BaBeGeO4 in Cm was studied in PBEsol (remark: without LO-TO splitting), where its top zone-centre optical mode equals 861 1/cm.